Simulation summary

- Pb4SSe2Te (space group R3m, rhombohedral): PBEsol (remark: doubtful: the gap is so narrow that the bands may be inverted) electron effective mass 0.11 mₑ
- Cl6CsGaSr (space group P312, trigonal): r2SCAN+SOC electron effective mass 0.93 mₑ
- Mo3S4SeTe (space group Cm): LDA electron effective mass 0.56 mₑ
- MgCdZn2Se3S (space group Cm): r2SCAN+D3(BJ)-ATM electron effective mass 0.16 mₑ
- Ag4KNb2S8Tl (space group Pm, monoclinic): HSE06 (remark: doubtful) electron effective mass 1.56 mₑ
- InAlS2 (space group C2/c): PBEsol electron effective mass 0.19 mₑ
- AlInTe4Zn (space group I-4, tetragonal): HLE17 electron effective mass 0.20 mₑ
- Be2Cd2SeTe3 (space group Fmm2, orthorhombic): PBEsol (remark: doubtful) electron effective mass 0.14 mₑ
- AlCuSSe (space group Cc, monoclinic): PBEsol electron effective mass 0.16 mₑ
- Hg2S5Te2Zn5 (space group R3m, rhombohedral): HSE06 electron effective mass 0.14 mₑ
- AsGa5P4 (space group I-4m2, tetragonal): r²SCAN (remark: doubtful) electron effective mass 0.32 mₑ
- Pb5S4Te (space group R-3m, rhombohedral): r²SCAN (remark: doubtful) electron effective mass 0.17 mₑ
- BiFeTe (space group P21/c, monoclinic): r²SCAN (remark: doubtful) electron effective mass 2.26 mₑ
- Al2O4Sr (space group Fd-3m, cubic): PBEsol electron effective mass 0.34 mₑ
- MgN4Sc2Sn (space group I-42m, tetragonal): r²SCAN electron effective mass 0.35 mₑ
- Hg2InKSe4 (space group I222, orthorhombic): r²SCAN electron effective mass 0.27 mₑ
- AsMgPSi (space group I212121, orthorhombic): r2SCAN+rVV10 electron effective mass 0.34 mₑ
- BaCu2Se2SiTe2 (space group C2, monoclinic): rev-vdW-DF2 electron effective mass 0.52 mₑ
- F2LuS2Sc (space group Imma, orthorhombic): LDA+SOC electron effective mass 0.45 mₑ
- SSeTe2Zn4 (space group R3m, rhombohedral): r²SCAN electron effective mass 0.15 mₑ
- AlAsPSc (space group Cc, monoclinic): rev-vdW-DF2 electron effective mass 1.71 mₑ
- CaRb2Te4Th (space group P2/m, monoclinic): optB88-vdW electron effective mass 0.70 mₑ
- NaSTl (space group P3m1, trigonal): N12 electron effective mass 0.25 mₑ
- In5NP4 (space group I-4): MGGAC electron effective mass 0.09 mₑ